Calculated properties

HfLi4Te4(001) surface (I-42m) | r2SCAN+rVV10 | surface energy per unit area 0.2 J/m^2
RuLa3(001) surface (Pnma) | DFT-r2SCAN | surface energy per unit area 0.8 J/m^2
Ga2CuBa3(131) surface (C2/c) | DFT-PBEsol | surface energy per unit area 0.6 J/m^2
Al15Cu16AsSe16S16(011) surface (C2) | DFT-r2SCAN | surface energy per unit area 0.5 J/m^2
GaSn15O32 (Fmmm), (001) surface | DFT-r2SCAN | surface energy per unit area 1.2 J/m^2
Ga2MgSiN4(110) surface (I-42m) | DFT-r2SCAN | surface energy per unit area 2.1 J/m^2
α-CoV2O6 (C2/m), (111) surface | r2SCAN+U+rVV10 | surface energy per unit area 1.0 J/m^2
ordered Hg0.5Cd0.5S(10-10) surface (P3m1) | r2SCAN+rVV10 | surface energy per unit area 0.4 J/m^2
Co19Si8B4(20-1) surface (C2) | DFT-r2SCAN | surface energy per unit area 2.5 J/m^2
CNSOF5(010) surface (Pnma) | r2SCAN+rVV10 | surface energy per unit area 0.1 J/m^2
Ta3Ga2N (P4132), (211) surface | DFT-r2SCAN | surface energy per unit area 2.1 J/m^2
Rh3Te4(20-1) surface (C2/m) | DFT-r2SCAN | surface energy per unit area 0.3 J/m^2
Zn16Cu7Zr6(331) surface (Fm-3m) | DFT-PBEsol | surface energy per unit area 1.8 J/m^2
ordered Hf0.125Ti0.875O2(012) surface (P1) | DFT-r2SCAN | surface energy per unit area 1.0 J/m^2
CsYSe4 (P4/nbm), (110) surface | DFT-r2SCAN | surface energy per unit area 0.4 J/m^2
Y2ThIr (Pnma), (031) surface | DFT-r2SCAN | surface energy per unit area 1.1 J/m^2
NiCo4(312) surface (I4/m) | DFT-r2SCAN | surface energy per unit area 2.6 J/m^2
Mn3Co2 (R-3m), (01-18) surface | DFT-r2SCAN | surface energy per unit area 2.4 J/m^2
Sr2InRuO6 (C2/m), (31-1) surface | DFT-r2SCAN | surface energy per unit area 1.2 J/m^2
Pt3Li(110) surface (Pm-3m) | DFT-r2SCAN | surface energy per unit area 1.9 J/m^2
AuAg7Pd4(-121) surface (P1) | r2SCAN+rVV10 | surface energy per unit area 1.4 J/m^2
FeB-type titanium monosilicide(001) surface (Pnma) | DFT-PBEsol | surface energy per unit area 2.2 J/m^2
bismuth oxysulfide (Bi2O2S) (Pnnm), (010) slab | DFT-r2SCAN | surface energy per unit area 0.5 J/m^2
NbV3C2 (Imma), (101) surface | DFT-r2SCAN | surface energy per unit area 2.8 J/m^2
Ni4VGe(100) surface (C2/m) | DFT-r2SCAN | surface energy per unit area 1.9 J/m^2
CuPt4CoFe2(103) surface (P4mm) | DFT-r2SCAN | surface energy per unit area 1.9 J/m^2
Pt3La4Te(010) surface (Cmcm) | DFT-r2SCAN | surface energy per unit area 0.2 J/m^2
ordered Cd0.25Zn0.75Se(102) surface (I-42m) | DFT-r2SCAN | surface energy per unit area 0.4 J/m^2
MoRbSbO6(011) surface (Ima2) | DFT-r2SCAN | surface energy per unit area 0.7 J/m^2
AlTeI(20-1) surface (P21/c) | r2SCAN+rVV10 | surface energy per unit area 0.2 J/m^2
Mo5Ta2(02-21) surface (R-3m) | DFT-r2SCAN | surface energy per unit area 3.4 J/m^2
Ir3Ta2B5(010) surface (Imm2) | DFT-r2SCAN | surface energy per unit area 2.9 J/m^2